DFT results

We ran hybrid DFT (HSE06) on the (010) surface of H-lanthanum borate (#11) (10.3 Å thin film) and found that its conduction band minimum below the vacuum level is 2.0 eV.
We ran DFT-PBE on the (010) surface of iridium ditelluride (#12) (4.0 Å thin film) and found that its density of states N(E) averaged over approximately E_F ± 0.2 eV is 0.631 states/eV per atom.
We ran DFT-PBEsol on the (110) surface of AuCu I (8.0 Å thin film) and found that its average nearest-neighbor distance is 2.637 angstrom, its separation of the film's two opposite outermost atomic planes is 6.046 angstrom and its closest atom–atom distance is 2.622 angstrom.
When the (11-20) surface of Pb2SSe (#166) (6.4 Å thin film) is calculated with DFT (LDA), the work function is 4.6 eV.
We ran DFT-PBE on K2S (Fm-3m) and found that its calculated bandgap energy is 2.4 eV.
We ran LAK on the (010) surface of InAl2AsBi2 (#8) (8.9 Å thin film) and found that its ionization potential (IP) is 4.6 eV.
When InSb7 (#229) is calculated with DFT (r2SCAN), the volume is 27 Å^3/atom.
We ran DFT-PBEsol on delta-titanium nitride and found that its density of states N(E) averaged over approximately E_F ± 0.2 eV is 0.406 states/eV per atom and its mean Fermi speed is 7.272 10⁵ m/s.
We ran DFT-PBEsol on the (110) surface of zinc-blende aluminum phosphide (#216) (15.5 Å thin film) and found that its average nearest-neighbor distance is 2.350 angstrom, its separation of the film's two opposite outermost atomic planes is 13.92 angstrom and its closest atom–atom distance is 2.321 angstrom.
When the (110) surface of tin disulfide (#122) (15.2 Å thin film) is calculated with HSE06@PBE, the ionization potential (IP) is 7.4 eV. In the lab, SnS2 (P-3m1) shows an ionisation energy of 6.44 eV (single crystal, 300 K, slight surface contamination, possible band bending, XPS).
We ran DFT (LDA) on a neutral zinc-site vacancy (next to 1 Se and 3 Te) in Zn2SeTe (#160) (supercell size: 28 atoms) (remark: doubtful) and found that its net spin magnetization integrated over the cell is 0.000 μB.
When a 2D slab of W2S3Se (#8) (layer number N = 1) is calculated with r2SCAN+rVV10, the CBM effective mass is 0.38 mₑ.
When the (100) surface of TiMoSi2 (#31) (7.9 Å thin film) is calculated with DFT-PBE, the work function is 4.3 eV.
We ran DFT-PBE on the (11-20) surface of CuPt-ordered GaAlAs2 (R3m) (6.1 Å film) and found that its conduction band minimum below the vacuum level is 4.8 eV.
When the (001) surface of Ti3Sn (Cmcm) (9.4 Å film) is calculated with DFT-PBEsol, the average nearest-neighbor distance is 2.753 angstrom, the separation of the film's two opposite outermost atomic planes is 7.585 angstrom and the closest atom–atom distance is 2.718 angstrom.
When a neutral antimony-site vacancy in rosiaite-type strontium metaantimonate (supercell size: 27 atoms) is calculated with RPBE, the net spin magnetization integrated over the cell is 5 μB and the highest spin moment of any atom is 0.722 μB.
We ran DFT-PBEsol on the (001) surface of NiP (Pbca) (8.9 Å film) and found that its average nearest-neighbor distance is 2.193 angstrom, its separation of the film's two opposite outermost atomic planes is 7.596 angstrom and its closest atom–atom distance is 2.162 angstrom.
When a sheet of β-GaS (P63/mmc) (4 layers) is calculated with PBEsol+D3, the conduction band minimum below the vacuum level is 3.9 eV.
When the (010) surface of ScNbSi4 (#38) (5.5 Å thin film) is calculated with DFT (LDA), the work function is 4.6 eV.
We ran PBE+D3(BJ) on InAlN2 (#156) and found that its calculated bandgap energy is 1.0 eV. In experiments on Al0.5In0.5N (alloy, wurtzite, P63mc), the optical gap is 2.56 eV (film, sputtered on sapphire, degenerate n-type 10^20-10^21 cm-3, Burstein-Moss shifted).
We ran PW91 on the (110) surface of MgIn (P4/mmm) (13.9 Å film) (remark: doubtful: it includes the strain energy of another functional's geometry) and found that its surface energy per unit area is 0.5 J/m².
We ran HSE06@PBE on a 2D slab of MoSeTe (#186) (layer count 3) (remark: doubtful: the step to a band edge, which was taken from another method's bands, may not hold here) and found that its calculated minimum direct band gap is 0.736 eV.
When gadolinium dodecaboride (#225) is calculated with SevenNet-0 (machine-learned potential), the formation energy is -0.3 eV/atom.
We ran DFT-PBEsol on substitutional bismuth on the germanium site in tungsten digermanide (#139) (substituted fraction x = 1/18) (remark: doubtful: the average over energy may be far from the value at the Fermi level itself, and can even change the other way) and found that its density of states N(E) averaged over approximately E_F ± 0.4 eV is 0.289 states/eV per atom.